## Mn₂AsBr [P3m1], at a pressure of 4 GPa
DFT-LDA results
net magnetization: 0.01 μB/atom

## LaMnCo [Imma]
LAK results
electronic DOS in a window of about ±0.2 eV centered on the Fermi energy: 0.641 states/eV per atom
spin polarization near the Fermi level: -15.44 %
maximum atom-resolved spin moment: 3.407 μB